Simulation summary

HSE06 ΔSCF on r²SCAN+rVV10 geometries gives a C atom (in C2H4; bonded to 2 H and C, and to O of the surface) of reacted C2H4 (inserted into a surface Si-O bond) on amorphous SiO2 with 4.1 OH per nm² (coverage 0.69 per nm²) (remark: not checked against measurements; one small patch, and a learned potential made the glass; the surface is metastable, as it has a lower form; other products may be lower) a BE(C 1s) − BE(C 1s, C bonded to 2 H and C in C2H4 gas) of 1.69 eV.